crystal	case	functional	remark	result
gas-phase dissociation Cp → C5H4 (SMILES [C]1C=CC=C1) + H	parent molecule: cyclopentadienyl radical	ωB97M-V//ωB97X-D3(BJ)	not checked against measurements	bond dissociation energy D_0 4.85 eV
α-Si3N4	Re_Si center, 6c site, 4-fold coordinated by nitrogen, average site–N distance 1.74 Å	DFT (r2SCAN)	-	net atomic charge of Re from Bader analysis, defect charge state +2 2.30 e; net atomic charge of Re from Bader analysis, defect charge state +1 2.10 e; net atomic charge of Re from Bader analysis, defect charge state 0 1.78 e; net atomic charge of Re from Bader analysis, defect charge state -1 1.41 e
non-crystalline In–Ga–Zn oxide with [In]:[Ga]:[Zn] = 1:3:6	Ga atom (neighbours O at 1.82, 1.84 and 1.86 Å; H at 1.67 Å; nearest metal Zn at 2.96 Å; 1.67 Å from the defect) at an O vacancy holding one H (charge -1; as H on metal; the missing O was bonded to 1 In, 1 Ga and 2 Zn; nearest metals Ga at 1.9 Å, Zn at 2.0 Å, Zn at 2.3 Å, In at 2.9 Å and Zn at 3.5 Å)	HSE06 ΔSCF on r2SCAN geometries	not checked against measurements; a learned potential made the glass; it may ionize in a larger cell; metals trap two of the electrons, and in HSE06 such forms are almost never as stable as charge +1; without the cell's charged background, about 0.2 eV higher per unit of positive charge	ΔBE(Ga 2p) relative to the Ga mean in the defect-free film 0.33 eV
gas-phase dissociation HfCl3(NHtBu)⁺ → HfCl3⁺ + NHtBu	-	ωB97M-V//ωB97X-D3(BJ)	not checked against measurements	energy of dissociation at 0 K 3.56 eV
non-crystalline In–Ga–Zn oxide with [In]:[Ga]:[Zn] = 4:2:3	Ga atom (bonded to 5 O; 3.25 Å from the defect) at an O vacancy holding one H (charge +1; as H on metal; the missing O was bonded to 2 In and 1 Ga; nearest metals Ga at 1.7 Å, In at 2.2 Å, In at 2.3 Å, Zn at 2.7 Å and Zn at 3.5 Å)	HSE06 on r2SCAN geometries	such values missed their lab check; a learned potential made the glass	⁷¹Ga C_Q 10.7 MHz
c-Si	C_i-F_i pair, most favourable atomic arrangement for each defect charge	hybrid DFT (HSE06)	-	lowest principal value of the defect elastic dipole, q = -1, Fermi energy at the valence-band maximum (expansion positive) -0.8 eV; elastic dipole P_mid (intermediate eigenvalue, positive for outward expansion of the crystal), charge -1, E_F = VBM 7.0 eV; P_1 in the -1 charge state for E_F = E_v (elastic dipole principal values ordered P_1 ≥ P_2 ≥ P_3, positive for dilatation of the crystal) 19.0 eV
the gas-phase dissociative ionization e⁻ + VI → V⁺ + I + 2 e⁻	-	r2SCAN-D4//ωB97X-D3(BJ)	not checked against measurements; includes a large, rough spin-orbit shift	minimum energy thermochemically required for the reaction at 0 K 9.99 eV
free-electron capture by gas-phase C2F2 with loss of neutral CF to form CF⁻	parent molecule: difluoroacetylene	ωB97M-V//ωB97X-D3(BJ)	not checked against measurements	minimum energy thermochemically required for the reaction at 0 K 4.42 eV
gas-phase dissociation MgH(OMe) → MgH + OCH3	-	PBE0-D3(BJ)//ωB97X-D3(BJ)	not checked against measurements	bond dissociation energy D_0 3.85 eV
single Fe adatom on freestanding graphene with a trivacancy (V3)	-	r2SCAN+rVV10	not checked against measurements; the atom falls into the opening, which then holds it; leaving the opening costs more	E_b for penetration through the sheet, from the landing site 0.00 eV
Ru (0001), bare	reaction CoCp(CO)2 → Co(C5H5)(CO)* + CO* (CoCp(CO)2 = dicarbonyl(cyclopentadienyl)cobalt) at a full inhibitor layer of butanethiol (bound by BuSH → C4H9S* + ½ H2; 5.7 per nm²), 1.57 nm² supercell	optB88-vdW//r2SCAN+rVV10	not checked against measurements; a spectator ligand has slipped on or left its metal; the inhibitors move aside, over an unknown barrier	reaction energy before product desorption, relative to the separated reactants 2.01 eV
hydrogenated amorphous silicon (a-Si:H) containing 10% hydrogen (H12Si108 supercell)	one NH3 molecule, most stable site in a single supercell, center 2.37 Å from the nearest unperturbed host atom, shortest guest–host distance d(N–Si) = 2.13 Å, static	r2SCAN+rVV10	a learned potential made the glass	total Bader charge of the molecule -0.06 e; r_max (longest bond in the molecule) 1.028 Å; maximum displacement d_max of any glass atom 0.18 Å; E_strain (glass) 0.16 eV